Computed values

Crystal & Space group & Case & measured & Theory & Remark & Result \\
\hline
Pd-In compound Pd$_{7}$In$_{3}$ & C2/m, No. 12 & neutral Pd-on-In antisite defect (Pd$_{In}$) (next to 12 Pd), supercell size: 30 atoms, chemical potential limit: Pd-rich & - & HSE06 hybrid DFT & doubtful: it includes the strain energy of another functional's geometry & E$_{form}$ -0.22 eV \\
CrHfCN & Cm, No. 8 & - & - & r2SCAN+rVV10 & - & maximum spin magnetic moment on a single atom 2.380 μB \\
Ca-Pt-Al compound Ca$_{2}$PtAl$_{3}$ & P6$_{3}$/mmc, No. 194 & neutral vacancy on the Ca sublattice (V$_{Ca}$), calculated in a cell of 36 atoms & - & MS-PBEl & - & electronic DOS in a window of about ±0.4 eV centered on the Fermi energy 0.377 states/eV per atom \\
potassium indium oxide (KInO$_{2}$) & P6$_{3}$/mmc, No. 194 & - & - & MACE-MPA-0+D3(BJ) (machine-learned potential) & - & E$_{f}$ -1.83 eV per atom \\
MgBeZn2O4 & I-42m & neutral Zn vacancy, 40-atom cell, from the pure elements & - & PET-OMat-S (machine-learned potential) & - & E$_{form}$ 5.14 eV \\
lithium cadmium antimonide (Li$_{2}$CdSb) & - & (110) slab, roughly 7 angstroms thick & - & HSE06 hybrid DFT & doubtful & vacuum work function 3.86 eV \\
rock-salt zinc monoxide & - & Se at the O position (Se$_{O}$), 1 of 27 replaced & undoped ZnO (phase not stated): band gap = 3.37 eV (bulk literature value) & r2SCAN+D4 & - & theoretical width of the largest electronic gap close to E$_{F}$ 1.202 eV; theoretical energy gap between occupied and unoccupied states 1.202 eV \\
Ta-Ti-W-Co compound TaTi$_{5}$WCo$_{5}$ & Imm2, No. 44 & - & - & MACE-MPA-0 (machine-learned potential) & - & S-wave velocity of the polycrystalline material 2.466 km s⁻¹; elastic-constant Debye temperature T$_{D}$ 344.0 K \\
copper bismuth sulfide (CuBiS$_{2}$) & Fdd2, No. 43 & (100) slab, 5.7 Å slab & bulk CuBiS2 (Pnma): band gap = 1.65 eV (approximate value) & r2SCAN meta-GGA & doubtful: the gap is so narrow that the bands may be crossed or inverted & theoretical minimum direct band gap 0.363 eV \\
calcium ruthenium iron phosphide (CaRuFeP$_{2}$) & I-4m2, No. 119 & neutral Ru-on-P antisite defect (Ru$_{P}$), calculated in a cell of 25 atoms & - & r2SCAN meta-GGA & doubtful & electronic DOS in a window of about ±0.4 eV centered on the Fermi energy 0.528 states/eV per atom; spin polarization near E$_{F}$ -3.24 %; M$_{tot}$ per cell 2.236 μB; maximum spin magnetic moment on a single atom 2.038 μB \\
Sc8TiC6 & P1 & middle pair & - & r2SCAN meta-GGA & doubtful: it includes the strain energy of another functional's geometry & pair interaction energy E$_{int}$ (negative values indicate attraction) -0.086 eV \\
LaAuZnAs2 & P3m1 & - & - & OFR2 & - & electronic DOS in a window of about ±0.2 eV centered on the Fermi energy 0.058 states/eV per atom \\
BaAsP$_{2}$ & P-1, No. 2 & - & - & HSE06 hybrid DFT & - & elastic-constant Debye temperature T$_{D}$ 261.8 K \\
Ti2Ru3Ni2Al3 & C2/m & - & - & DFT (PBEsol) & - & elastic-constant Debye temperature T$_{D}$ 457.6 K \\
lanthanum gold germanide (LaAuGe) & P-6m2, No. 187 & (11-20) slab, 8.8 Å slab & - & DFT (PBEsol) & - & electronic DOS in a window of about ±0.2 eV centered on the Fermi energy 0.676 states/eV per atom \\
magnesium metasilicate post-perovskite & - & Re at the Mg position (Re$_{Mg}$), 25% Re-doped & - & DFT (PBEsol) & doubtful: two programs disagree under PBEsol & maximum spin magnetic moment on a single atom 0.510 μB \\
yttrium nickel boride (Y$_{2}$Ni$_{6}$B) & Fm-3m, No. 225 & (111) slab, 8.9 Å slab & - & HSE06 hybrid DFT & doubtful: it includes the strain energy of another functional's geometry & specific surface energy 1.36 J/m² \\
CaHf2Ir2 & I4/mmm & (100) surface, 4.4 Å film & - & r2SCAN meta-GGA & - & theoretical bandgap energy 0.00 eV \\
Ti-W-Al compound Ti$_{3}$W$_{3}$Al$_{2}$ & R32, No. 155 & (10-10) slab, 10.2 Å slab & - & DFT (PBEsol) & - & electronic DOS in a window of about ±0.2 eV centered on the Fermi energy 1.018 states/eV per atom \\
titanium ruthenium germanide (Ti$_{4}$Ru$_{5}$Ge) & P4/mmm, No. 123 & - & - & r2SCAN meta-GGA & - & E$_{f}$ -0.75 eV per atom \\
Cu3Au-type Ni$_{3}$In & - & - & - & PBEsol+DMFT & - & long-time d-shell moment in the paramagnet (maximum over sites) 0.198 μB; largest instantaneous d-shell magnetic moment 1.000 μB \\
strontium iridium silicide (Sr$_{2}$Ir$_{2}$Si) & C2/c, No. 15 & - & - & PET-OMat-S (machine-learned potential) & - & V/N 22.7 Å³/atom \\
Hf2GaC & P63/mmc & (11-20) surface, 4.9 Å film & - & DFT (PBEsol) & - & electronic DOS in a window of about ±0.2 eV centered on the Fermi energy 0.778 states/eV per atom \\
Mg-Cu-Zn compound Mg$_{4}$Cu$_{2}$Zn & R-3m, No. 166 & (0001) slab, 21.1 Å slab & - & r2SCAN meta-GGA & - & specific surface energy 0.89 J/m² \\